formula; symmetry; case; method; remark; magnetic moment [μB/atom]
Np2Ni2In; No. 127; +1.2% uniaxial strain along [110]; hybrid DFT (HSE06); not the ground state; 1.58
CrS; No. 194; -; DFT (r2SCAN); not the ground state; 1.99
MoPF6; No. 148; -; MGGAC; -; 0.38
HfVO4; No. 109; +0.5% uniaxial strain along [100]; DFT (r2SCAN); -; 0.17